Y6As2PSe3 (C2/m) by r²SCAN -> interband ε2 at 0.5 eV 13, interband ε2 at 0.75 eV 4.4, interband ε2 at 1 eV 7.6, interband ε2 at 1.25 eV 2.9, interband ε2 at 1.5 eV 1.6, interband ε2 at 2 eV 0.99
zirconium chromium antimonide (Zr6CrSb2) (P-62m) by r²SCAN -> volume 22 Å³/atom
Ca-Cu-Ga compound Ca2Cu7Ga (P-4m2) by r²SCAN -> interband ε2 at 3 eV 5.9, interband ε2 at 5 eV 4.1
TlPrP2Se6 (P21/c) by r2SCAN+rVV10 shifted to the HSE06 gap -> refractive index extrapolated to infinite wavelength 2.75, high-frequency dielectric constant 7.58, refractive index at 589 nm 3.02, birefringence in the long-wavelength limit 0.156, birefringence (λ = 589 nm) 0.192, direct absorption onset at α = 1 μm⁻¹ 2.74 eV
zavaritskite (BiOF) by r2SCAN shifted to the HSE06 gap+SOC -> refractive index extrapolated to infinite wavelength 2.18, high-frequency dielectric constant 4.73, refractive index at 589 nm 2.24, birefringence in the long-wavelength limit 0.119, birefringence (λ = 589 nm) 0.135, Abbe number (νd) 24 [experiment: refractive index = 2.213 (zavaritskite, at 589 nm)]
Sc-Pd-Bi compound Sc12Pd6Bi (Im-3) by r²SCAN -> ⟨q_Bader⟩(Sc) 1.23 e, ⟨q_Bader⟩(Pd) -2.10 e, ⟨q_Bader⟩(Bi) -2.17 e
cesium platinum carbide (Cs2PtC2) (P-3m1) by r2SCAN shifted to the HSE06 gap -> ordinary-ray index of refraction at a wavelength of 589 nm 2.21, index of refraction along c at a wavelength of 589 nm 6.74
(NO2)IrF6 (Cmmm) by r2SCAN+rVV10 shifted to the HSE06 gap -> refractive index at 589 nm for light polarized along a 1.76, index of refraction along b at a wavelength of 589 nm 2.07, index of refraction along c at a wavelength of 589 nm 1.79
TaFe2Ni (P4/mmm) by r²SCAN -> principal EFG component Vzz at the Ta site -1.20 ×10²¹ V/m², Ta quadrupolar asymmetry parameter ηQ 0.00, Ta quadrupolar coupling magnitude 92.1 MHz, highest NQR transition frequency for Ta 19.7 MHz, principal EFG component Vzz at the Fe site -2.73 ×10²¹ V/m², Fe quadrupolar asymmetry parameter ηQ 0.56
lithium thallium manganese chloride (LiTl2MnCl5) (Cmc21) by r2SCAN+U+rVV10 -> E_above_hull 26 meV/atom, mass density 4.72 g/cc, ΔEf with SOC -1.474 eV per atom
Y-Co-Zn compound YCoZn11 (C2/m) by r²SCAN -> net spin moment 0.0 μ_B/atom
Ba2PuTaO6 (C2/m) by r2SCAN+U -> E_above_hull 0.0 meV/atom, mass density 8.37 g/cc
thallium calcium indium bromide (Tl2CaInBr5) (Cmc21) by r2SCAN+rVV10 -> dNN(Ca–Br) 2.85 Å, dNN(In–Br) 3.09 Å, dNN(Tl–Br) 3.19 Å
barium gallium germanide (Ba2Ga5Ge) (Cmcm) by r²SCAN -> CIE L* 78, CIE a* 1, CIELAB b* -2, colour coordinate C* (CIELAB) 2
La2FeN3 (C2/c) by r²SCAN -> mean atoms-in-molecules (AIM) basin volume for La 19.0 Å³, mean atoms-in-molecules (AIM) basin volume for Fe 9.7 Å³, mean atoms-in-molecules (AIM) basin volume for N 14.4 Å³
MgGaAl (Pnma) by r²SCAN -> ε1 at 633 nm 0.48, absorptive part ε2 of the complex permittivity for 633 nm light 48
zirconium niobium carbide (ZrNbC2) (P4/mmm) by r²SCAN -> mean atoms-in-molecules (AIM) basin volume for Zr 10.8 Å³, mean atoms-in-molecules (AIM) basin volume for Nb 11.6 Å³, mean atoms-in-molecules (AIM) basin volume for C 13.0 Å³
Y9In3C2 (P-3m1) by r²SCAN -> compression modulus 66 GPa
rubidium vanadium sulfide (Rb3VS4) (Pnma) by r2SCAN+rVV10 -> dNN(V–S) 2.14 Å, dNN(Rb–S) 3.26 Å
montroseite VO(OH) by r2SCAN+U -> density-of-states mass of conduction electrons 4.2 m_e, effective density of states for electrons at room temperature 2.1e+20 cm⁻³, energy separation to the next conduction band of the same spin 0.00 eV, exchange splitting between the conduction band minima of the two spin channels 1.39 eV, valence-band hole effective mass 3.1 m_e, hole DOS effective mass 3.4 m_e
sodium lutetium molybdenum oxide (NaLuMo2O8) (I-4) by HSE -> calculated minimum direct band gap 4.51 eV, calculated energy gap including spin-orbit interaction 4.50 eV
strontium copper selenide (SrCu2Se2) (Pnma) by r²SCAN -> C44 21.6 GPa, C55 31.4 GPa, C66 20.4 GPa
C14H12N2O4Pb (P-1) by r2SCAN+rVV10 -> effective mass of holes at an angle of 16° to [1−10] 11 m_e, valence-band hole effective mass at an angle of 13° to a 48 m_e
strontium platinum silicide (SrPt4Si4) (I422) by r²SCAN -> resistivity–mean free path product along the worst axis 50.5 ×10⁻¹⁶ Ω m²